When Mo(CO)6 adsorbed on a full inhibitor layer of benzotriazole (bound by benzotriazole + OH* → C6H4N3* + H2O; 2.1 per nm²) on amorphous SiO2 with 4.1 OH per nm² (1.45 nm² cell) is calculated with HSE06-D3(BJ)//r²SCAN+rVV10 (remark: not checked against measurements; one patch of a glass that a learned potential made; the slab has a lower form), the molecular adsorption energy (negative if bound) is -0.78 eV. We ran r²SCAN+rVV10//rev-vdW-DF2 on the dissociation step *RhCl(CO) → *RhCl + *CO on the (211) facet of Rh (remark: the same calculation in rev-vdW-DF2 missed its lab check; the slab's lower magnetic state isn't used) and found that its activation barrier from the adsorbed reactant is 0.30 eV. We ran ωB97X-D3(BJ) on gaseous Zn(SH)2⁺ (doublet, cation of: bis(sulfanyl)zinc) and found that its zero-point energy is 0.480 eV, its lowest harmonic wavenumber is 75 cm-1 and its highest harmonic wavenumber is 2723 cm-1. When an O atom (bonded to 3 In and 2 Ga; 2.80 Å from the defect) at an O vacancy holding one H (charge -1; as H on metal; the missing O was bonded to 2 In, 1 Ga and 1 Zn; nearest metals In at 2.1 Å, Ga at 2.1 Å, Zn at 2.2 Å, In at 2.3 Å and Zn at 3.3 Å) in amorphous InGaZnO4 is calculated with r2SCAN (remark: such values missed their lab check; a learned potential made the glass; it may ionize in a larger cell; metals trap two of the electrons, and in HSE06 such forms are almost never as stable as charge +1), the quadrupole coupling C_Q of ¹⁷O is -2.68 MHz and the field-gradient asymmetry η is 0.82. We ran harmonic transition-state theory on RPBE//rev-vdW-DF2 on the reaction Ti(CH3CH(CH3)OH)(CH3CH(CH3)O)2(NH2)* → Ti(CH3CH(CH3)O)2(NH2)* + CH3CH(CH3)OH* on N/Ti-terminated TiN(100) and found that its log10 of the forward rate constant in s⁻¹ (200 °C) is 9.8, its log10 of the forward rate constant in s⁻¹ (300 °C) is 10.5, its log10 of the forward rate constant in s⁻¹ (400 °C) is 10.9 and its log10 of the backward rate constant in s⁻¹ (300 °C, per site at unit coverages) is 8.2. When Pb adatom on substrate-free graphene with a V2 (divacancy) defect is calculated with rev-vdW-DF2 on r²SCAN+rVV10 geometries (remark: the same calculation in r2SCAN+rVV10 missed its lab check), the binding energy (at its deepest site, against the free atom, positive if bound) is 2.72 eV and the energy relative to an adatom on the pristine sheet (at its deepest site) is -2.25 eV. When the reaction CHO2* → CHO* + O* at a full inhibitor layer of HCOOH (bound by HCOOH → CHO2* + ½ H2; 7.4 per nm²) on bare W(110) surface (in-plane cell area 1.48 nm²) is calculated with transition-state theory on optB88-vdW//r²SCAN+rVV10 (remark: r2SCAN+rVV10 missed its lab check on layers' densities and losses; a higher saddle may lie on the way; with estimated vibrations), the log10 of the rate constant of the forward reaction in s⁻¹ (250 °C) is -2.6. When one V atom on free-standing monolayer 1H-MoS2 with O in place of both S atoms of one column is calculated with rev-vdW-DF2 on r²SCAN+rVV10 geometries (remark: not checked against measurements; a trap on the path costs more to leave; assumes that the spin changes freely), the barrier to pass through the sheet from where it lands is 2.39 eV.